Calculated properties

Task: estimate the r²SCAN result for Ra4ZrRu3O12 in R-3m.
Answer: net spin moment 0.00 μB per atom

Q: What does r2SCANh give for Mg24Al15AsN32 in P1?
A: The net spin moment is 0.00 μB per atom.